First-principles data

formula	space group	theory	result
Rb2CaMnI6	R-3	r2SCAN+U+rVV10	electron effective mass in the ab plane 3.7 mₑ; electron effective mass along the c axis 4.5 mₑ
TaNiRuPd	Pmmm	DFT (r2SCAN)	(ρλ)_max (worst transport axis) 19.2 ×10⁻¹⁶ Ω m²; transport spin polarization -14 %
Cs2Ca2NpO6	C2/m	r2SCAN+U	mean atoms-in-molecules (AIM) basin volume for Cs 32.8 Å3; mean atoms-in-molecules (AIM) basin volume for Ca 12.3 Å3; mean atoms-in-molecules (AIM) basin volume for Np 14.3 Å3; mean atoms-in-molecules (AIM) basin volume for O 17.1 Å3
La2Pd3AuSn4	P-4m2	DFT (r2SCAN)	absorption cross section per unit volume of a small sphere in water from 400 to 700 nm 22 μm²/μm³; absorption cross section per unit volume of a small sphere in water from 700 to 1350 nm 7.4 μm²/μm³
Na3PmBi2Te6	C2/m	r2SCAN+rVV10	cell volume per atom 32.4 A^3/atom
Fe4OF6	C2/c	r2SCAN+U	elastic constant C46 7.5 GPa
CoCrF6	P-1	hybrid DFT (HSE06)	highest Co on-site moment magnitude within atom-centered spheres 3.23 μ_B; highest Cr on-site moment magnitude within atom-centered spheres 2.38 μ_B
Ba5Nb3O3F20	P6_3/m	DFT (r2SCAN)	shear elastic modulus 23.5 GPa; Young's modulus (Y) 61.5 GPa; Poisson ratio 0.31; ρ 4.83 g/cc; bulk modulus 53.4 GPa; universal elastic anisotropy (A_U) 0.37
Na3AcS3	R-3	r2SCAN+rVV10 shifted to the HSE06 gap	refractive index at 589 nm (E ⊥ c) 2.06; refractive index n in the crystallographic c direction at λ = 589 nm 2.05
BaMgGe	P6_3/mmc	DFT (r2SCAN)	E_f -0.55 eV atom⁻¹
Be2Si2AsP3	C2	DFT (r2SCAN)	Be-site V_zz 0.073 ×10²¹ V/m²; Be quadrupolar asymmetry parameter η_Q 0.23; Be NQCC (absolute value) 0.093 MHz; maximum beryllium nuclear quadrupole resonance (NQR) frequency 0.047 MHz; Si-site V_zz 0.20 ×10²¹ V/m²; Si quadrupolar asymmetry parameter η_Q 0.63
TiMn2Pd8	C2/m	DFT (r2SCAN)	bulk modulus B_0 167 GPa